First-principles data

Calculations on ordered Rb2K4Sb0.5As0.5Bi (Imm2, No. 44) with HSE06 yield a mean distance from As to its 11 nearest neighbours of 3.791 Å.